Task: estimate the DFT-PBEsol result for a (100) slab of BiFeI in Pmn2_1, #31 (9.3-Å-thick slab).
Answer: γ_surf 0.5 J m-2